Simulation summary

[detailed balance with unit sticking on RPBE//rev-vdW-DF2] Al(N(CH3)2)2Cp adsorbed on Al-terminated θ-CuAl2(001) (remark: the same calculation in rev-vdW-DF2 missed its lab check on binding energies): log10 k_des (s⁻¹) at 200 °C = 10.8, log10 k_des (s⁻¹) at 300 °C = 12.5, log10 k_des (s⁻¹) at 400 °C = 13.6
[HSE06-D3(BJ)//r²SCAN+rVV10] amorphous Si3N4 with 4.3 NH2 and 4.3 NH per nm², etch step (*N)3Si(NH2) + HF(g) + NH3(g) → (*N)2SiF(NH2) + *NH + NH3(g) (HF breaking the Si-N back bond, with NH3 as the proton's relay), at the Si that starts bonded to N at 1.72, N at 1.75, N at 1.77 and N at 1.77 Å, whose 1.77 Å bond breaks, 1.16 nm² cell (remark: not checked against measurements; its edge-sharing tetrahedra may be unusually reactive; one patch of a glass that a learned potential made; one site of one small amorphous model; the surface is metastable, as it has a lower form): energy of the separated products relative to the separated reactants = -1.05 eV, final-state energy relative to the separated reactants (products still adsorbed) = -1.45 eV, E_des of the gaseous product = 0.40 eV
[r²SCAN + Boltzmann transport with a constant relaxation time] Nb2Be17 (R-3m, no. 166), r2SCAN-relaxed structure (remark: this method missed its lab check on Hall coefficients for a constant mean free path): ordinary low-field Hall coefficient RH for B ∥ a at 295 K (negative for electrons) = 4.81 ×10⁻¹⁰ m³/C, low-field ordinary Hall coeff. (295 K, B ∥ c, n-type negative) = 1.08 ×10⁻¹⁰ m³/C, ordinary Hall effect (OHE) coefficient averaged over orientations at 295 K (weak field, negative for electrons) = 3.57 ×10⁻¹⁰ m³/C
[optB88-vdW on rev-vdW-DF2 geometries] bare Ta(110), ordered monolayer of the carboxylic acid C19H38O2 (R-COOH → RCOO* + ½ H2, R = octadecyl), 5.21 molecules per nm², 2 per cell (remark: not checked against measurements; noisy by about 0.05 eV): Φ_bare = 4.99 eV
[r²SCAN] a-In–Ga–Zn–O with cation ratio In:Ga:Zn = 2:1:3, O atom (bonded to 1 In, 1 Ga and 1 Zn at 1.86 to 2.17 Å), no defects, quench #1 (remark: such values missed their lab check; a learned potential made the glass): ¹⁷O quadrupolar coupling constant C_Q = 2.87 MHz, asymmetry parameter of the nuclear quadrupole interaction = 0.52
[LAK on r²SCAN geometries] a-In–Ga–Zn–O with cation ratio In:Ga:Zn = 3:1:1, O atom (bonded to 3 In and 1 Zn at 2.06 to 2.36 Å), no defects, quench #1 (remark: such values missed their lab check; a learned potential made the glass): ¹⁷O quadrupolar coupling constant C_Q = 1.94 MHz
[ωB97M-V//ωB97X-D3(BJ)] gas-phase diatomic MgI dissociating to Mg + I (remark: not checked against measurements): BDE at 0 K = 1.68 eV
[LAK on r²SCAN geometries] a-In–Ga–Zn–O with cation ratio In:Ga:Zn = 1:2:1, O atom (neighbours Ga at 1.86 Å (which has 3 O), Ga at 2.01 Å (5 O), In at 2.14 Å (6 O), Zn at 2.21 Å (5 O); 3.04 Å from the defect) at an O vacancy (charge +1; the missing O was bonded to 1 In, 2 Ga and 1 Zn; nearest metals Ga at 1.8 Å, In at 2.4 Å, Ga at 2.4 Å, Zn at 2.4 Å and Ga at 3.5 Å) (remark: a learned potential made the glass; this form is never the stable one in HSE06): l = 0 component of the spin population in the atom's PAW augmentation sphere = 0.005 electrons, l = 1 projected spin population in the atom's PAW augmentation sphere = 0.058 electrons
[HSE06 + one-dimensional multiphonon theory] monoclinic hafnium oxide, tantalum interstitial, spin magnetic moments of 1 and 0 μB in charge states +4 and +3, respectively (remark: the spin is unsure; an unsure charge correction; other routes probably dominate; such values missed their lab check badly, and real capture can be far faster): electron capture cross-section σn at 300 K via direct multiphonon emission, defect charge q = +4 before capture = 6.2e-23 cm², electron capture cross-section σn at 150 K via direct multiphonon emission, defect charge q = +4 before capture = 1.2e-23 cm², electron capture cross-section σn at 450 K via direct multiphonon emission, defect charge q = +4 before capture = 6.1e-22 cm², direct multiphonon electron capture coefficient at 300 K for the defect in charge state +4 = 5.8e-16 cm³/s, Eσ for electron capture near 300 K, initial charge state q = +4 = 0.11 eV
[RPBE//r²SCAN+rVV10] H-covered GaN(0001), with one Mg atom in the nearest like top site that isn't bonded to the site, reaction H* + H* → H2(g) (recombinative desorption) at two neighbouring top atoms (Ga-H and Ga-H), H coverage of 3/4 monolayer, surface supercell of 1.05 nm² (remark: not checked against measurements; other bonds change too; the surface rearranged as it relaxed): reaction energy to the separated products = 0.08 eV, surface reaction energy excluding product desorption = 0.13 eV, ΔE_des of the gaseous product = -0.04 eV
[rev-vdW-DF2] one As atom filling a single Ta vacancy 4.2 Å beneath the Si-terminated (10-12) facet of TaSi2 (remark: metastable, as a structure with a displaced host atom lies lower): height of As relative to the top atomic plane of the clean surface = -3.86 Å, off-center displacement of As = 0.71 Å, As–Si NN distance = 2.48 Å, As–Ta NN distance = 2.71 Å, QTAIM charge of As = -0.47 e, largest atomic displacement in the host lattice = 0.41 Å
[B2GP-PLYP-D3(BJ)//ωB97X-D3(BJ)] electron-induced loss of a singly charged oxygen cation from gas-phase CCl3O leaving neutral CCl3 and 2 free electrons, parent molecule: trichloromethoxy radical (remark: not checked against measurements): 0 K thermochemical limit for the reaction = 17.12 eV
[RPBE on rescaled r²SCAN geometries] rhodium aluminide (RhAl) (Pm-3m, no. 221), unsupported 2.32-nm-thick nanosheet with (110) faces, made, 11 monolayers, 300 K, transport along [1-10] (remark: not checked against measurements): Sharvin conductance per unit width with EF shifted by -0.2 eV = 10.3 G₀/nm, Sharvin conductance per unit width with EF shifted by -0.1 eV = 10.4 G₀/nm, Sharvin conductance per unit width with EF shifted by +0.1 eV = 11.6 G₀/nm, Sharvin conductance per unit width with EF shifted by +0.2 eV = 14.0 G₀/nm
[HSE06 ΔSCF] amorphous SiO2 capped with amorphous HfO2 (model no. 2), mean line of the regular Hf atoms inside the amorphous HfO2 in a stack (remark: one small model of the interface): Hf 4f BE shift with respect to HfF4 vapour (energy zero: a-HfO2 valence band maximum for the solid, vacuum level for the vapour) = -11.56 eV
[CCSD(T)//ωB97X-D3(BJ)] homogeneous gas-phase protolytic reaction between TiF4 and H2O2 producing Ti(OOH)F3 and HF (remark: the same calculation in ωB97M-V missed its lab check on activation energies; its basis overbinds saddles with such heavy atoms, so the barrier is probably too low): enthalpy barrier at 298 K with respect to the free reactants on the singlet potential energy surface = 13.5 kJ/mol
[ωB97M-V/SMD//B3LYP-D4] transition state in the aqueous cleavage of the Ge-H bond of Ge(SiH3)3-H (a cluster model of SiGe) by HF, 3 further explicit waters, etchant at 1 mol/L, direct path with no adduct; at this point: Ge-F forms, Ge-H breaks and H transfer: Wiberg bond order (WBO) of the germanium–hydrogen bond to the leaving group = 0.45, net atomic charge of the germanium centre from intrinsic atomic orbitals = 0.15 e, partial charge on the leaving hydrogen from intrinsic atomic orbital analysis = -0.21 e, Wiberg bond index of the forming Ge–F bond = 0.25